Computed values

otherwise hydrogen-covered silicon (001)-(2×1) surface, reaction Si3H8(g) → SiH(SiH3)2* + H* (dissociative adsorption) at the two atoms of one dimer (bare Si and bare Si), periodic surface cell, 2.36 nm²; transition-state theory on HSE06-D3(BJ)//r²SCAN+rVV10 with a ωB97M-V cluster correction (remark: r2SCAN+rVV10 missed its lab check on barriers); log10 of the rate of crossing the barrier in s⁻¹ (from the gas at 1 Torr, per free site, 400 °C) 2.9; log10 of the rate of crossing the barrier in s⁻¹ (from the gas at 1 Torr, per free site, 600 °C) 2.5; log10 of the rate of crossing the barrier in s⁻¹ (from the gas at 1 Torr, per free site, 800 °C) 2.2; log10 of the rate of crossing the barrier in s⁻¹ (from the gas at 1 Torr, per free site, 1000 °C) 2.1; log10 of the rate constant of crossing the barrier in s⁻¹ (from the adsorbed state, 400 °C) 10.2; log10 of the rate constant of crossing the barrier in s⁻¹ (from the adsorbed state, 600 °C) 10.8